r2SCAN meta-GGA run on Sb substituting for Cu at the Σ9 (221)[1-10] symmetric tilt grain boundary in fcc Cu, one Sb atom per 0.39 nm² of boundary, pulled along its normal at 0 K with the lateral lattice held, 80-site bicrystal 5.1 Å across at its narrowest with boundaries 12 Å apart, strain counted from the clean bicrystal's length (remark: not fully relaxed) finished: largest interstitial hole radius at 21% strain, measured to the nearest atom centre = 3.7 Å, largest lateral slip between neighbouring atoms at 21% strain = 2.6 Å
DFT (PBEsol) run on Nb transport along the (10-11)/[1-210] symmetric tilt grain boundary in hexagonal close-packed Ru (remark: the same calculation in r2SCAN missed its lab check) finished: segregation energy referenced to the solute's lowest-energy site in bulk Ru (negative values favor segregation) = -0.43 eV
HSE06-D3//r2SCAN+rVV10 run on acetylacetone (enol) adsorbed on Si(100)-(2×1), with one Br on each dimer atom, non-dissociative adsorption, θ = 0.85 nm⁻² (remark: not checked against measurements) finished: adsorbate binding energy E_b (more negative = stronger binding) = -0.49 eV
HSE06 on r2SCAN geometries run on amorphous In-Ga-Zn oxide (In:Ga:Zn = 3:2:1), In atom (bonded to 6 O at 2.12 to 2.31 Å), defect-free, quenched sample 5 (remark: such values missed their lab check, which had only other elements; a learned potential made the glass) finished: quadrupole coupling constant C_Q of ¹¹⁵In = -159 MHz
LAK on r2SCAN geometries run on amorphous indium zinc oxide with an atomic In:Zn ratio of 2:1, O atom (bonded to 3 In and 1 Zn; 2.35 Å from the defect) at an O vacancy (charge +2; the missing O was bonded to 3 In and 1 Zn; nearest metals Zn at 2.1 Å, In at 2.4 Å, In at 2.5 Å, In at 3.0 Å and Zn at 3.7 Å) (remark: such values missed their lab check; a learned potential made the glass; includes a lasting rearrangement of the glass; the sign means little, as η is near 1) finished: oxygen-17 quadrupolar coupling C_Q = -2.37 MHz
ωB97M-V/C-PCM//B3LYP-D4 run on acid hydrolysis of the Ge–O bond in the SiGe cluster model GeH(SiH3)2-OH by aqueous H3O⁺, associative attack at 1 molar etchant, with 3 more water molecules included explicitly (remark: this method missed its lab check; in ωB97M-V/SMD it lies below a neighboring minimum, so is no barrier from that side) finished: Gibbs free energy difference ΔG at 25 °C of transition state 1 (Ge-O formation accompanied by H transfer) with respect to the sum of the isolated reactants = 20.2 kJ/mol
rev-vdW-DF2 run on (001) facet of monoclinic HfO2 hydroxylated to 7.6 bridging OH sites per nm², band of the Mo-O stretch of O bonded to Hf and Mo (one mode per cell) at the reacting site before the step O-H* + O-MoO2Cl* → (O)2MoO2* + HCl (earlier: MoO2Cl2 binds at O-H and loses Cl as HCl), cell area 1.1 nm² (remark: not checked against measurements) finished: infrared intensity per cell for polarization perpendicular to the surface = 18 km/mol
HSE06 ΔSCF run on Al2O3 on the As-terminated In0.5Ga0.5As(001) surface, Al atom (bonded to 1 F at 1.74 Å, 4 O at 1.91 to 2.19 Å and 1 As at 2.66 Å; bonded to the added F; 1.2 Å into the amorphous Al2O3 from the interface) at an As dangling bond (backed by one Al, one Ga and one In) with added F (charge -1; spin moment 1 μB; 0.3 Å into the In0.5Ga0.5As from the interface) in a stack (remark: atoms' shifts narrowly missed their lab check; one small model of the interface; the alloy is an ordered stand-in; the mean of any spin-split line; the passivant doesn't stay bonded at the defect; the defect has rebonded away from its first site; the frozen core made Al's shifts 12% off in test molecules) finished: Al 2p chemical shift relative to the same atom in the absence of the defect = -0.70 eV
r2SCAN+rVV10//rev-vdW-DF2 run on Mo(CH2CHCH2)Cp(CO)2 adsorbed on Mo(321) precovered with 1.8 (Cp) per nm², 1.67 nm² cell (remark: the same calculation in rev-vdW-DF2 missed its lab check on clean surfaces; an adsorbate's ring lies on the surface, and has nearly left its metal; it may split as it lands; an adsorbed state may be short-lived) finished: ΔE_ads relative to the clean surface (positive = weaker adsorption) = 0.49 eV
r2SCAN+rVV10 run on β-Si3N4(10-10) with 4.5 NH2 and 4.5 NH per nm², band of the rock of NH2 bonded to Si (6 modes per cell) at the reacting site before the step N-H* + HfCl4 → N-HfCl3* + HCl, 1.3 nm² cell (remark: not checked against measurements) finished: infrared intensity per cell for polarization perpendicular to the surface = 4.4 km/mol
LDA on r2SCAN+rVV10 geometries run on isolated slab with 2 metal-atom layers built from bulk P42/nmc Hf0.5Zr0.5O2 in the (110) orientation, indexed on a 3.6 × 3.6 × 5.2 Å cell, Hf and Zr in alternate planes, in-plane lattice relaxed, with areas as cut, bare (remark: not checked against measurements; the film left that phase as it relaxed, and what it became depends on the search) finished: surface excess energy per unit area relative to the parent crystal, averaged over both sides = 0.944 J/m2, ΔE_tot w.r.t. the bulk P21/c phase = 857.4 meV per cation, magnitude of the vacuum-level offset between the two faces = 0.00 eV
HSE06 on r2SCAN geometries run on amorphous indium zinc oxide with an atomic In:Zn ratio of 1:5, O atom (bonded to 1 In and 3 Zn; 3.21 Å from the defect) at an O vacancy holding one H (charge +1; as H on metal; the missing O was bonded to 4 Zn; nearest metals Zn at 1.9 Å, Zn at 2.0 Å, Zn at 2.2 Å, Zn at 2.3 Å and Zn at 2.7 Å) (remark: such values missed their lab check; a learned potential made the glass; the sign means little, as η is near 1) finished: oxygen-17 quadrupolar coupling C_Q = 2.60 MHz